DFT results

At the DFT (PBEsol) level, FeMo3V4 (space group #123) shows a lattice constant a of 3.001 Å and a lattice constant c of 11.93 Å. At the r2SCAN+rVV10 level, BiFe2CaO6 (space group #146) (remark: doubtful: it includes the strain energy of another functional's geometry) shows an energy of formation of -1.90 eV per atom. At the r2SCAN meta-GGA level, the (0 1 0) surface of Ga5Rh6Sc (space group #65) (12.8 Å slab) shows a density of states within about 0.2 eV of the Fermi level of 0.366 states/eV per atom. At the HSE06 hybrid DFT level, the (1 0 0) surface of GaFrSSe (space group #2) (16.6 Å slab) shows a calculated band gap of 3.33 eV. According to DFT (PBEsol), the (0 0 1) surface of Nb2TaGe6 (space group #21) (6.7 Å slab) has a surface energy of 2.02 J/m². At the HSE12s level, SmCsS2 (space group #166) shows a calculated band gap of 0.00 eV. According to r2SCAN meta-GGA, Au2Pt3Cr3 (space group #65) (remark: not the ground state) has a volume of 15.6 Å³ per atom. According to TASK, a sheet of SnZnSSe (space group P3m1) (1 layer) (remark: doubtful) has an electron affinity of 3.25 eV. According to DFT (PBEsol), BeCd4SSe4 (space group R3m) has a mean electron mass of 0.09 electron masses. According to HSE06 hybrid DFT, Mn3SiC (space group #140) has a net moment of 1.68 μB per atom. According to BEEF-vdW, a neutral Ni vacancy (site 1 of 3) in AgNi4La2P3 (space group #115) (30-atom cell, chemical potentials of the pure elements) (remark: doubtful: it includes the strain energy of another functional's geometry) has a defect formation energy of 0.70 eV. According to DFT (PBEsol), the (1 1 0) surface of BaGeP2 (space group #122) (15.2 Å slab) has a surface energy of 0.54 J/m². According to PET-OMat-S (machine-learned potential), ZnNiRhTa (space group #119) has a bulk modulus of 199 GPa. According to r2SCAN meta-GGA, Al8AgCuAu6La4 (space group #121) has a volume of 20.6 Å³ per atom. According to r2SCAN meta-GGA, Na substituting for Li in K2LiAlP2 (space group Ibam) (1 in 4) has a lattice constant a of 6.257 Å, a lattice constant b of 14.69 Å, a lattice constant c of 6.148 Å, a mean distance from the doped site to its 4 nearest neighbours of 2.752 Å and a change in volume per atom of 2.427 %. According to rVV10, a sheet of HfZr2Se3Te3 (space group Cm) (1 layer) has an energy of formation of -0.94 eV per atom.